Computed values

Task: estimate the HISS result for the (101) surface of K2OsO2Cl4 [I4/mmm] (21.7 Å film) (remark: doubtful: the cells may differ in a second way, such as a distortion that only some of them made, so their differences needn't come from the stated change).
Answer: theoretical energy gap 4.17 eV

Q: What does PBEsol+DMFT give for Mn3CuIn4 [I4/mmm] (remark: not the ground state)?
A: The theoretical energy gap is 0.00 eV.

Q: What does HSE06 give for CsRbC2O2 [Cmcm]?
A: The theoretical energy gap is 3.45 eV.

Q: What does HSE06 give for LuScTa2O8 [P2]?
A: The theoretical energy gap is 5.79 eV.

Task: estimate the LDA result for a (11-20) slab of Pd3Ge4 [R-3m] (thickness t = 3.9 Å).
Answer: theoretical energy gap 0.00 eV

Q: What does HSE06+D3 give for a sheet of WMoSSe3 [P21/m] (4 layers)?
A: The theoretical energy gap is 1.61 eV.

Q: What does HISS+SOC give for the (001) surface of Pb2PdCl6 [P21/c] (12.1 Å film)?
A: The theoretical energy gap is 3.65 eV.

Q: What does GW (G₀W₀@HSE06) give for a freestanding sheet of hafnium disulphide [R-3m] (number of layers: 1)?
A: The theoretical energy gap is 3.02 eV.
In the lab, bulk HfS2 (P-3m1) shows a band gap of 2.0 eV (indirect).

Q: What does HISS give for the (10-10) surface of IrCu3 [P63/mmc] (13.4 Å film)?
A: The theoretical energy gap is 0.00 eV.

Task: estimate the r²SCAN result for a (100) slab of ordered InSe0.5S0.5 [Pmn21] (thickness t = 10.1 Å).
Answer: theoretical energy gap 1.50 eV

Task: estimate the HSE06 result for a (101) slab of RhCoP [P4/nmm] (thickness t = 9.0 Å).
Answer: theoretical energy gap 0.00 eV

Q: What does HISS+SOC give for a (001)-oriented film of BiAlO3 (around 10 Å in thickness, indices relative to the ordered structure's axes, outermost Bi exchanged for Ga)?
A: The theoretical energy gap is 3.54 eV.